C7GeSi8 (space group Pm, #6), +1.5% uniaxial strain along [001]; PET-OMat-S (machine-learned potential); total energy per atom referenced to zero strain: 2.534 meV atom⁻¹; tension-positive uniaxial stress: 4.611 GPa
HS2Sc (space group Cmc21, #36), +0.5% biaxial strain in the (010) plane; PET-OMat-S+D3(BJ) (machine-learned potential); total energy per atom referenced to zero strain: 0.299 meV atom⁻¹; average in-plane normal stress (+ tensile, − compressive): 0.515 GPa
karrooite (MgO5Ti2) (space group Cmcm, #63), +1% biaxial strain in the (001) plane; rigid-ion Morse (force field); total energy per atom referenced to zero strain: 2.442 meV atom⁻¹; average in-plane normal stress (+ tensile, − compressive): 3.309 GPa
Pb4Se5Sn (space group I4/mmm, #139), +1.6% biaxial strain in the (001) plane, other dimensions held; GFN1-xTB (tight binding); total energy per atom referenced to zero strain: 11.37 meV atom⁻¹; average in-plane normal stress (+ tensile, − compressive): 4.328 GPa